Calculated properties

[BLYP] CaRuCuSi2, thin (100)-oriented layer, about 8 Å thick, with Sr for the outermost Ca: work function = 2.85 eV
[PET-OMat-S (machine-learned potential)] Ba2HfS2Se2 in I4/mmm (remark: without LO-TO splitting): highest zone-center phonon = 324 cm⁻¹